r2SCAN gives half-Heusler DyNiSb (remark: 4f levels left out) a hydrostatic pressure coefficient of the energy gap of 6.0 meV/GPa, a calculated ∂E_g/∂(ln V) of -0.60 eV, a calculated derivative of the smallest direct gap with respect to ln V of -1.74 eV and a bulk modulus under hydrostatic loading of 101 GPa.